Computed values

| Crystal | Symmetry | Case | Theory | Remark | Result |
|---|---|---|---|---|---|
| titanium-doped Hf$_{0.5}$Zr$_{0.5}$O$_2$, antipolar orthorhombic phase (Pbca), dopant concentration 6.25% of cation sites | - | polar-phase (111) in-plane lattice, ε$_∥$ = 0%, this phase in its lowest-energy epitaxial orientation, single quasirandom Hf$_{15}$Zr$_{15}$Ti$_2$O$_{64}$ supercell | HSE06 on r2SCAN+rVV10 geometries | not checked against measurements | calculated E$_g$ (counting any defect levels) 4.65 eV |
| clean (0001) facet of Ru | - | reaction Ru(tmm)(CO)3 → C7H5O3Ru* + H* (by C-H scission; Ru(tmm)(CO)3 = tricarbonyl(trimethylenemethane)ruthenium) at a full inhibitor layer of methanesulfonic acid (bound by MeSO3H → CH3SO3* + ½ H2; 5.7 per nm²), 1.57 nm² supercell, gas pressure 10 Pa | transition-state theory on r2SCAN+rVV10 | not checked against measurements; a higher saddle may lie on the way; an inhibitor lifts off the surface, over an unknown barrier; includes a rearrangement of the surface; the inhibitors move aside, over an unknown barrier; with estimated vibrations | log10 of the first-order pre-exponential factor for reaction of the adsorbed species in s⁻¹ at 250 °C 12.5; log10 of the rate constant from the adsorbed state in s⁻¹ at 250 °C -14.1 |
| isolated neutral O–Ti diatomic system | - | pair energy minus the sum of the isolated-atom energies, lowest state found | scalar-relativistic CCSD(T) | not checked against measurements | interaction potential at an internuclear distance of 0.9 Å 35.61 eV; interaction potential at an internuclear distance of 1 Å 18.48 eV; interaction potential at an internuclear distance of 1.1 Å 8.113 eV; interaction potential at an internuclear distance of 1.2 Å 1.518 eV; interaction potential at an internuclear distance of 1.3 Å -2.627 eV; interaction potential at an internuclear distance of 1.4 Å -5.046 eV |
| tungsten | Pm-3n | H$_\text{i}$ migration | PBEsol on rescaled r2SCAN geometries | the same calculation in r2SCAN missed its lab check on activation energies | E$_m$ (3D diffusion, without ZPE) 0.30 eV; 3D diffusion barrier with r2SCAN zero-point correction 0.28 eV |